In the lab, GaP (F-43m) shows an ionisation energy of 6.05 eV. In the lab, GaP (cubic, F-43m) shows an electron affinity of 4 eV. With r²SCAN+rVV10, we obtain for the (10-10) face of wurtzite gallium phosphide (space group P6<sub>3</sub>mc) an ionization potential (same functional as the slab calculation) of 5.39 eV and an E<sub>vac</sub> − E<sub>CBM</sub> with the slab's XC functional of 3.66 eV.
Calculations on the (101) face of Zn<sub>2</sub>SbI (space group I-42d) with r²SCAN+rVV10 yield an ionization potential (same functional as the slab calculation) of 5.31 eV and an E<sub>vac</sub> − E<sub>CBM</sub> with the slab's XC functional of 3.65 eV.
Calculations on the (2-1-12) face of NaCaBiCl<sub>6</sub> (space group P312) (against: GaAs) with r²SCAN+rVV10 yield an ionization potential (same functional as the slab calculation) of 7.50 eV and an E<sub>vac</sub> − E<sub>CBM</sub> with the slab's XC functional of 3.33 eV.